Computed values

1. Nb2Co4Si3 (P-3m1): RPA@PBEsol (remark: doubtful: it includes the strain energy of another functional's geometry) formation energy -0.1 eV/atom
2. Cs3TaSeTe3 (R3m): DFT (PBEsol) (remark: without LO-TO splitting) highest zone-center phonon frequency 282 cm-1
3. TaNb2Ni2Al7 (Cm), +2% biaxial strain in the (100) plane, other dimensions held: r2SCAN meta-GGA density of states within about 0.4 eV of the Fermi level 0.600 states/eV per atom, energy relative to the unstrained cell 12.22 meV/atom, mean in-plane stress, positive in tension 6.372 GPa
4. silver cyanide (P6mm): PBEsol+D3(BJ) (remark: doubtful: it relaxed to a cell whose proportions differ from the given one's by over 8%) formation energy 0.6 eV/atom; vs measured: AgCN (R3m): formation enthalpy = 146 kJ/mol (298 K)
5. WSbBi (I4/mmm): DFT-LDA (remark: doubtful: it includes the strain energy of another functional's geometry) formation energy 0.2 eV/atom
6. GeH3BCl5NSi (P21/m), at 1 GPa: rVV10 theoretical band gap 4.6 eV
7. Ba2Hg4Si3GeO14 (Pm): r2SCAN meta-GGA volume 15 Å³/atom
8. rhombohedral LaGaO3 (R-3c), at 1.5 GPa: SCAN0 theoretical band gap 6.8 eV; vs measured: LaGaO3 (orthorhombic perovskite, Pnma) at ambient pressure: band gap = 4.4 eV
9. Ti3S3Se2Te (P3m1): MS1 theoretical band gap 0.0 eV
10. W2RuAg (P4/mmm): DFT (PBEsol) bulk modulus 283 GPa
11. Ge2Bi2S5 (Cm): HSE06 hybrid DFT volume 25 Å³/atom
12. Ti2MoRh (Fm-3m): r2SCAN meta-GGA density 8.121 g/cm³, mean distance to the nearest neighbour 2.694 Å, lattice constant a 6.223 Å, mean distance from the Rh site to its 8 nearest neighbours 2.694 Å
13. TiPd (P4/nmm), on the lattice of TiAg: PBEsol+DMFT largest lasting moment of a d shell in the paramagnet 0.208 μB, largest instantaneous moment of a d shell 1.654 μB, mass enhancement of the quasiparticles 1.199
14. VZnGa2 (I-4m2), -1.2% uniaxial strain along [001]: r2SCAN meta-GGA density of states within about 0.2 eV of the Fermi level 0.471 states/eV per atom, mean Fermi velocity 3.927 10⁵ m/s, energy relative to the unstrained cell 1.326 meV/atom, uniaxial stress, positive in tension -2.547 GPa
15. PdCo2PtSn2 (P3m1), on the lattice of PdCo2PtGe2: r2SCAN+rVV10 density of states within about 0.2 eV of the Fermi level 0.605 states/eV per atom
16. AuAg4 (Immm): SevenNet-l3i5 (machine-learned potential) formation energy 0.0 eV/atom
17. Ca2FeRu3Si2P2 (Ima2): PET-OMat-S (machine-learned potential) shear modulus (Hill average) 75.61 GPa, Young's modulus (Hill average) 185.2 GPa, highest zone-centre vibration of the computed cell 397.8 cm⁻¹, energy relative to the C2 order -3.232 meV/atom, Poisson's ratio (Hill average) 0.225, longitudinal speed of sound in a polycrystal 6.095 km/s
18. C6H18Br2N2Pd (C2/m): rVV10 volume 10 Å³/atom
19. Sr2CuAuIn4 (Amm2): DFT (PBEsol) volume 24 Å³/atom
20. BeMg2Te3 (Cmc21): DD-r2SCANH theoretical band gap 4.0 eV
21. Al2TaC2 (C2/c): r2SCAN+D3(BJ)-ATM volume 12 Å³/atom
22. Rh5CuAl6 (Cmmm): r2SCAN meta-GGA theoretical band gap 0.0 eV
23. Ba2SrRu3O9 (R-3m), at 1.5 GPa: DFT (PBEsol) density of states within about 0.4 eV of the Fermi level 0.585 states/eV per atom
24. Lu2Sn2O7 (Fd-3m), at 4 GPa: HSE06 hybrid DFT theoretical band gap 4.5 eV
25. BiSbS3, isolated sheet: HSE06@PBE ionization energy 6.2 eV
26. Ag2HgBr2I2 (P1): r2SCAN+SOC mean electron effective mass 0.28 m_e
27. FeCo3N (Pm-3m), -1.2% uniaxial strain along [110]: HSE06 hybrid DFT theoretical band gap 0.0 eV
28. LiCd2GaS4 (I-4), +3% biaxial strain in the (001) plane: PBEsol+D3(BJ) theoretical band gap 1.6 eV
29. cesium tetrathioarsenate (I-43m): r2SCAN+D3(BJ)-ATM theoretical band gap 2.7 eV
30. Ti3SbO2 (P-3m1): SOGGA11 volume 13 Å³/atom
31. Mg4CdHgBe2Se8 (Pm): DFT (PBEsol) volume 24 Å³/atom
32. AlSiO3 (P-31m), +1.5% biaxial strain in the (0001) plane: r2SCAN0 theoretical smallest direct gap 8.130 eV